Simulation summary

According to HSE06 hybrid DFT, tetragonal La4Ta2O11 (P4_2/n) has a calculated smallest direct band-gap energy E_g,dir of 5.37 eV and a calculated fundamental gap including spin–orbit effects of 5.36 eV.